Computed values

PaO2 [Fm-3m] was studied in GGA-PBEsol, where its electronic DOS in a window of about ±0.4 eV centered on the Fermi energy equals 1.029 states/eV per atom.

Within GGA-PBE, As_Si (8-fold site) in BaIn4Si3 [P4/mmm] (As doping level: 16.7%) is found to have an electronic DOS in a window of about ±0.4 eV centered on the Fermi energy of 0.448 states/eV per atom.

Within GGA-PBE, ordered CrMo0.5W0.5N2 [P2/m] is found to have an electronic DOS in a window of about ±0.4 eV centered on the Fermi energy of 0.675 states/eV per atom and a CrMoN2–CrWN2 mixing energy (P-3m1 endmembers as reference) of -2.657 meV/atom.

Within GGA-PBEsol, Ge_Si in CrB-type CaSi (1 out of 16) is found to have an electronic DOS in a window of about ±0.4 eV centered on the Fermi energy of 0.425 states/eV per atom.

Within GGA-PBE, ordered Hf0.25Zr0.75C [Pm-3m] is found to have an electronic DOS in a window of about ±0.4 eV centered on the Fermi energy of 0.153 states/eV per atom.

Within GGA-PBEsol, Va_Al⁰ (site 2 of 5) in Al5Cu [P-3m1] (48 atoms per supercell) is found to have an electronic DOS in a window of about ±0.4 eV centered on the Fermi energy of 0.377 states/eV per atom.

Co2Mo2Si3Ti [Cmcm] was studied in RPBE, where its electronic DOS in a window of about ±0.4 eV centered on the Fermi energy equals 0.519 states/eV per atom.

Within SCAN, C3Ge2Si4Sn [P3m1] is found to have an electronic DOS in a window of about ±0.4 eV centered on the Fermi energy of 0.117 states/eV per atom.

Within vdW-DF, Mo_V⁰ in Mo3N4V [P-3m1] (32 atoms per supercell) is found to have an electronic DOS in a window of about ±0.4 eV centered on the Fermi energy of 0.409 states/eV per atom.

Mo_Ta in CrSe4Ta [P-6m2] (1 out of 4) was studied in rev-vdW-DF2 (remark: doubtful), where its electronic DOS in a window of about ±0.4 eV centered on the Fermi energy equals 0.427 states/eV per atom.

Within GGA-PBEsol, Va_Th⁰ in GaIrTh [P31m] (27 atoms per supercell) is found to have an electronic DOS in a window of about ±0.4 eV centered on the Fermi energy of 0.679 states/eV per atom.

Within GGA-PBEsol, C2SiV [P3m1] (remark: doubtful: the average over energy may be far from the value at the Fermi level itself, and can even change the other way) is found to have an electronic DOS in a window of about ±0.4 eV centered on the Fermi energy of 0.432 states/eV per atom.

Within LDA, Nb_W in Mo2W [P-3m1] (biaxially strained by +1.2% in the (0001) plane ({111} in cubic notation), 25% replaced by niobium) is found to have an electronic DOS in a window of about ±0.4 eV centered on the Fermi energy of 0.573 states/eV per atom.

Within WC, Va_C⁰ (next to 6 Ta) in C3NbTa2 [P-3m1] (24 atoms per supercell) is found to have an electronic DOS in a window of about ±0.4 eV centered on the Fermi energy of 0.363 states/eV per atom.

Ga_Sn (site 3 of 3) in ordered FeSn0.5Ge0.5 [P-6m2] (Ga doping level: 11.1%) was studied in GGA-PBEsol, where its electronic DOS in a window of about ±0.4 eV centered on the Fermi energy equals 0.780 states/eV per atom, its electron spin polarization in an energy window around EF equals -43.92 %, its net spin magnetic moment per cell equals 26.92 μB and its largest local magnetic moment (spin contribution) equals 1.603 μB.

Within r2SCAN+D3(BJ), Ti_Hf in HfTaTe4 [P-3m1] (1 out of 4) is found to have an electronic DOS in a window of about ±0.4 eV centered on the Fermi energy of 0.439 states/eV per atom.